* hexagonal VTaGeC in #187: r²SCAN bulk modulus 206 GPa
* triclinic Ga2ZnTeS3 in #1: r²SCAN bulk modulus 48 GPa
* monoclinic FeMnSc2Ge2C in #8: r²SCAN bulk modulus 111 GPa
* orthorhombic Rb2BiI5O15 in #39: r²SCAN bulk modulus 29 GPa
* monoclinic OsO2F3 in #7: r2SCAN+rVV10 bulk modulus 23 GPa
* TiTaFe2 in Fm-3m: r²SCAN bulk modulus 170 GPa
* monoclinic In5Ir2 in #15: r²SCAN bulk modulus 104 GPa
* Zr3GaCN in P-3m1: r²SCAN bulk modulus 166 GPa